Simulation summary

We ran r2SCAN meta-GGA on P_Si + H near the HfO2/Si(001) interface (distance from interface 1 3.1 Å, within Si, upper (001) face adjoining HfO2) (remark: one site in one model; one charge is only metastable; its depth differs with its charge; the same calculation in HSE06 missed its lab check) and found that its +2/+1 CTL with respect to the VBM of Si is 1.96 eV, its +2/0 CTL with respect to the VBM of Si is 0.95 eV, its +1/0 CTL with respect to the VBM of Si is -0.06 eV and its 0/-2 CTL with respect to the VBM of Si is 1.41 eV.
We ran HISS on a silicon vacancy close to the Si(001)/Si4O5N2 interface (Δz = 0.6 Å into Si from interface 2, bonded to 2 O, 2 Si) (remark: one site in one model; a nearby site is lower; a lower state of another sort isn't counted; the defect moves or rebonds away from this site; includes a wider rearrangement of the stack; its rebonding leaves an atom further out short of a bond; the same calculation in HSE06 missed its lab check) and found that its 0/-2 CTL with respect to the VBM of Si is 1.32 eV.
We ran r2SCAN meta-GGA on H interstitial near the interfaces of HfO2 on SiO2 on Si(110) (0.1 Å into the Si from interface 1, the upper (110) face of Si against SiO2, bonded to 1 O at charge +1, bonded to 1 Si at charge -1) (remark: one site in one model; its depth differs with its charge; the same calculation in HSE06 missed its lab check) and found that its +1/-1 CTL with respect to the VBM of Si is 0.69 eV.
We ran HISS on a Si vacancy with added 3 H near the interface of Si2N2O on Si(001) (3.5 angstroms inside the silicon from interface 1) (remark: one site in one model; one charge is only metastable; includes a wider rearrangement of the stack; an unsure charge correction; the same calculation in HSE06 missed its lab check) and found that its 0/-1 CTL with respect to the VBM of Si is 1.67 eV.
We ran TASK on a Si vacancy near the interface of SiO2 on Si(111) (3.8 Å into the Si from interface 2, at a site bonded to 4 Si) (remark: one site in one model; the defect moves or rebonds away from this site; a nearby site is lower; a lower state of another sort isn't counted; includes a wider rearrangement of the stack; the same calculation in HSE06 missed its lab check) and found that its +2/0 CTL with respect to the VBM of Si is 0.19 eV.
We ran HSE06 hybrid DFT on H interstitial near the interfaces of Hf0.5Zr0.5O2 on SiO2 on Si(001) (SiO2 on the top face of Si(001), in the amorphous SiO2 1.3 Å from interface 1, 1-fold Si-coordinated at charge +1, 1-fold at charge -1) (remark: one site in one model; its rebonding leaves an atom further out short of a bond; not converged with the cell's size; this method missed its lab check) and found that its +1/0 CTL with respect to the VBM of Si is 0.34 eV, its (+1/0) charge transition level below the CBM of Si is 0.78 eV, its (+1/0) charge transition level above the VBM of amorphous SiO2 is 4.21 eV, its E_C − E_t (+1/0, a-SiO2) is 3.27 eV, its (+1/0) charge transition level above the VBM of amorphous Hf0.5Zr0.5O2 is 3.45 eV and its E_C − E_t (+1/0, a-Hf0.5Zr0.5O2) is 1.86 eV.
When interstitial H near the interface of Al2O3 on Si(001) (7.9 Å into the Si from interface 2, the lower (001) face of Si against Al2O3, bonded to 2 Si at charge +1, bonded to 1 Si at charge -1) is calculated with HSE06 hybrid DFT (remark: one site in one model; its depth differs with its charge; this method missed its lab check), the +1/-1 CTL with respect to the VBM of Si is 0.78 eV, the (+1/-1) charge transition level below the CBM of Si is 0.35 eV, the (+1/-1) charge transition level above the VBM of amorphous Al2O3 is 4.18 eV and the E_C − E_t (+1/-1, a-Al2O3) is 1.25 eV.
We ran HISS on interstitial H near the Si(111)/Si3N4 interface (distance to interface 2 = 1.3 Å, in a-Si3N4, CN(N) = 1 at q = +1, CN(N) = 1 at q = -1) (remark: one site in one model; its rebonding leaves an atom further out short of a bond; the H stays a proton, with its electrons on the stack's own atoms; not converged with the cell's size; the same calculation in HSE06 missed its lab check) and found that its 0/-1 CTL with respect to the VBM of Si is 1.24 eV.